Calculated properties

Formula & Space group & System & Method & Remark & Result \\
\hline
(0001) face of beta-Si₃N₄ bearing 6.0 NH₂ and 6.0 NH species per square nanometre & - & C atom (in a molecule with no bond to the surface; bonded to 2 H, O and C) of intact adsorbed BuOH, adsorbed at an areal density of 0.67/nm² & PBEsol ΔSCF on r2SCAN+rVV10 geometries & its lab check passed, but had no case like this & C 1s binding energy (referenced to the vacuum level of the adsorbate-free surface, calibrated to one measured line) 290.46 eV \\
β-Mo₂N, clean (001) surface & - & ordered monolayer of the carboxylic acid C19H38O2 (R-COOH → RCOO* + ½ H2, R = octadecyl), 3.69 × 10¹⁴ molecules/cm², 2 per cell & rev-vdW-DF2 & this kind of calculation missed its lab check; r2SCAN+rVV10's magnetism here may be an artefact; such tilts were far too large & average angle between the molecular tails and the surface normal 47.5 deg \\
monoclinic ZrO2 & P21/c & In on Zr's site, charge +1, spin 1, about C1 symmetry, nucleus: In with 6 O at 2.08 to 2.34 Å, part of the defect, 2.21 Å from the atom with the most spin & HSE & a lower, rearranged state exists; the isotropic part lacks core polarization & ¹¹⁵In isotropic hyperfine constant -102 MHz; axial component of the ¹¹⁵In hyperfine tensor, (A∥ − a_iso)/2 1.54 MHz \\
first transition state for Si–O bond cleavage in Si(OH)F₂-OSiH₃ (SiO₂ cluster model) by H₃PO₄ in water & - & 1 further explicit water, etchant at 1 mol/L, associative path; at this point: Si-O forms & B3LYP-D4/C-PCM & - & Si–O distance to the leaving group 1.607 Å; magnitude of the imaginary vibrational frequency 151 1/cm; bond-forming Si–O distance 2.290 Å; bond angle between the attacking and departing groups 81 deg \\
substitutional Pt at a lattice site 5.2 Å below the ferromagnetic Ni(100) surface & - & - & BEEF-vdW on rescaled rev-vdW-DF2 geometries & the same calculation in rev-vdW-DF2 missed its lab check on pure metals & energy to replace one nickel atom with platinum, using solid platinum and ferromagnetic solid nickel as reservoirs -0.13 eV \\
RuO(CH₂CHCHCH₂) adsorbed on O-precovered Ru(101̄5) with 8.9 O atoms per nm² & - & supercell area of 1.35 nm² & r2SCAN+rVV10//rev-vdW-DF2 & the same calculation in rev-vdW-DF2 missed its lab check on clean surfaces; the layer rearranges into a higher form than its reference, and a lower one may exist; a bond is so stretched that an adsorbate may be little more than its pieces; the search may have missed a lower arrangement of the layer & E_ads − E_ads(clean surface), positive if weaker 2.45 eV \\
gaseous W(CO)4(CNMe) & - & name: tetracarbonyl(methyl isocyanide)tungsten & G0W0@ωB97X-D3(BJ)//ωB97X-D3(BJ) & not checked against measurements & E_B of occupied level 13 (numbered from the HOMO, degenerate levels grouped) 17.5 eV; E_B of occupied level 14 (numbered from the HOMO, degenerate levels grouped) 18.1 eV; E_B of occupied level 15 (numbered from the HOMO, degenerate levels grouped) 18.8 eV; E_B of occupied level 16 (numbered from the HOMO, degenerate levels grouped) 18.9 eV; E_B of occupied level 17 (numbered from the HOMO, degenerate levels grouped) 25.5 eV; E_B of occupied level 18 (numbered from the HOMO, degenerate levels grouped) 30.3 eV \\
non-crystalline In-Zn oxide of metal composition In:Zn = 1:2 & - & O atom (bonded to 2 In and 2 Zn; 3.98 Å from the defect) at interstitial H (charge -1; as a hydroxyl; nearest metals Zn at 2.3 Å, Zn at 2.5 Å, In at 2.6 Å, In at 2.6 Å and In at 2.8 Å) & HSE06 on r2SCAN geometries & such values missed their lab check; a learned potential made the glass; it may ionize in a larger cell; metals trap two of the electrons, and in HSE06 such forms are almost never as stable as charge +1; includes a lasting rearrangement of the glass; the sign means little, as η is near 1 & ¹⁷O C_Q -1.45 MHz \\
H₂O₂ + TiF₃(NH₂) → NH₃ + TiF₃(OOH) (in water) & - & 1 molar in pure water, molecules treated as undissociated, explicit solvent omitted & r2SCAN-D4/SMD//B3LYP-D4 & checked against only a few measurements & reaction free energy at 25 °C -66.4 kJ/mol \\
adsorbate-free hexagonal La₂O₃(0001) & - & O atom (bonded to C, and to 3 La of the surface) of intact adsorbed Mo(CO)6, adsorbed at an areal density of 0.83/nm² & r2SCAN+rVV10 & a bond of the surface opens & bonded O–C distance 1.35 Å; distance from O to the nearest surface La atom 2.53 Å; longest O–La bond length to the surface 2.73 Å; vertical distance above the highest heavy atom of the adsorbate-free surface 0.4 Å \\
reaction CH₃C(C)CH₃* → CH₃C(C)CH₂* + H* on Al-terminated D023-ZrAl₃(110) & - & - & optB88-vdW//rev-vdW-DF2 & not checked against measurements & ΔE_r (each adsorbed species calculated separately) 0.18 eV \\
oxidation of the Ge–Ge bond in the Ge model cluster GeH₂(GeH₃)-GeH₃ by aqueous H₂O₂ & - & oxidation in a single concerted step, etchant 1 M, no additional explicit water & ωB97M-V/SMD//B3LYP-D4 & this method missed its lab check; the change with temperature is unreliable; a closed shell was kept, though an open one is lower; B3LYP-D4 and ωB97M-V disagree, so the saddle may be misplaced; probably too high, as this functional overestimates saddles with a long O-O bond; ωB97M-V's barriers for Ge and SiGe are far above those from measured etch rates & overall free-energy barrier ΔG‡ (80 °C, largest climb from the reactants or any earlier minimum) 195.5 kJ/mol; log10 of the per-bond transition state theory rate in s⁻¹ at 80 °C in 1 M etchant -16.0 \\